RPBE gives Ta substituting for Cu at the (211) twin boundary in θ-CuAl2 (one solute atom per 0.74 nm²) (remark: not checked against measurements; a lower, rearranged form isn't counted) a segregation energy from a substitutional site in bulk CuAl2 (negative if bound) (most stable site) of -0.75 eV.